Within r2SCAN+rVV10, P4/mmm Ba2Nb5O9(001) on F-43m InAs(100), fit 2 is found to have a closest atomic contact across the interface of 2.19 Å and a potential step due to the interface dipole of -0.349 eV.
a film of NdZn(111) [Pm-3m] on InF3(0001) [R-3c] was studied in r2SCAN+rVV10, where its closest atomic contact across the interface equals 2.25 Å and its potential step due to the interface dipole equals -2.36 eV.
Within r2SCAN+rVV10, a film of Au(100) [Fm-3m] on Ba2PbO4(001) [I4/mmm] is found to have a closest atomic contact across the interface of 2.21 Å and a potential step due to the interface dipole of 2.50 eV.
a film of MgO2H2(0001) [P-3m1] on 4H SiC(0001)A was studied in r2SCAN+rVV10, where its closest atomic contact across the interface equals 2.44 Å.
Within r2SCAN+rVV10, P63/mmc Ru(10-10) on P21/c HfO2(10-1) is found to have a closest atomic contact across the interface of 2.06 Å and a potential step due to the interface dipole of 0.802 eV.
Within r2SCAN+rVV10, a film of Ti(10-10) [P6_3/mmc] on CaS(100) [Fm-3m] is found to have a closest atomic contact across the interface of 2.49 Å and a potential step due to the interface dipole of 1.69 eV.
Within r2SCAN+rVV10, a film of Au(110) [Fm-3m] on CsGeI3(11-20) [R3m], coincidence cell 2 is found to have a closest atomic contact across the interface of 2.49 Å and a potential step due to the interface dipole of -0.351 eV.
a film of HfRu(111) [Pm-3m] on C(111) [Fd-3m], coincidence cell 4 was studied in r2SCAN+rVV10, where its closest atomic contact across the interface equals 2.24 Å.
Within r2SCAN+rVV10, a film of TiN(100) [Fm-3m] on CaAgP(10-10) [P-62m] is found to have a closest atomic contact across the interface of 2.23 Å and a potential step due to the interface dipole of -0.925 eV.
a film of HoAs(100) [Fm-3m] on ScF3(100) [Pm-3m] was studied in r2SCAN+rVV10, where its closest atomic contact across the interface equals 2.24 Å and its potential step due to the interface dipole equals 0.0681 eV.
P-62m Yb3Si5(10-10) on Fm-3m KBr(100) was studied in r2SCAN+rVV10, where its closest atomic contact across the interface equals 2.96 Å and its potential step due to the interface dipole equals 1.57 eV.
a film of WSi2(110) [I4/mmm] on SiGe(110) [F-43m], coincidence cell 2 was studied in r2SCAN+rVV10, where its closest atomic contact across the interface equals 2.40 Å and its potential step due to the interface dipole equals -0.692 eV.
Within r2SCAN+rVV10, a film of Co(0001) [P6_3/mmc] on MgO(100) [Fm-3m] is found to have a closest atomic contact across the interface of 2.30 Å and a potential step due to the interface dipole of 1.90 eV.
Within r2SCAN+rVV10, Pm-3n Nb3Pt(100) on Pnma GeSe(001) is found to have a closest atomic contact across the interface of 2.49 Å and a potential step due to the interface dipole of -0.0850 eV.
a film of Ta(110) [Im-3m] on InAs(110) [F-43m] was studied in r2SCAN+rVV10, where its closest atomic contact across the interface equals 2.54 Å and its potential step due to the interface dipole equals 0.410 eV.
a film of GaN(11-20) [P6_3mc] on C(100) [Fd-3m] was studied in r2SCAN+rVV10, where its closest atomic contact across the interface equals 1.30 Å.
Within r2SCAN+rVV10, a film of TiSi2(010) [Fddd] on PrOBr(001) [P4/nmm] is found to have a closest atomic contact across the interface of 2.99 Å and a potential step due to the interface dipole of 0.663 eV.
a film of Ag(100) [Fm-3m] on Al2O3(0001) [R-3c], coincidence cell 4 was studied in r2SCAN+rVV10, where its closest atomic contact across the interface equals 2.52 Å and its potential step due to the interface dipole equals -0.198 eV.
a film of VTc(100) [Pm-3m] on SrSnO3(010) [Pnma] was studied in r2SCAN+rVV10, where its closest atomic contact across the interface equals 1.95 Å and its potential step due to the interface dipole equals 0.820 eV.
a film of NdSb(100) [Fm-3m] on CaSe(100) [Fm-3m] was studied in r2SCAN+rVV10, where its closest atomic contact across the interface equals 3.11 Å and its potential step due to the interface dipole equals 0.503 eV.
a film of MoTe2(001) [P2_1/m] on CdSe(110) [F-43m], coincidence cell 2 was studied in r2SCAN+rVV10, where its closest atomic contact across the interface equals 3.49 Å and its potential step due to the interface dipole equals -0.298 eV.
Within r2SCAN+rVV10, a film of Au(110) [Fm-3m] on In2O3(110) [Ia-3] is found to have a closest atomic contact across the interface of 2.20 Å and a potential step due to the interface dipole of 0.319 eV.
a film of CaH2(001) [Pnma] on 4H SiC(0001)A was studied in r2SCAN+rVV10, where its closest atomic contact across the interface equals 1.62 Å.
Pmmn Cu3Sn(100) on R-3c LaAlO3(0001) was studied in r2SCAN+rVV10, where its closest atomic contact across the interface equals 2.29 Å and its potential step due to the interface dipole equals 1.63 eV.